According to LDA+U, a nanosheet of CrSCl [Pmmn] (2-layer stack) has a magnetic moment of 1.00 μB per atom.
According to rVV10, a sheet of Hf2VS6 [R-3] (2 layers) has a magnetic moment of 0.11 μB per atom.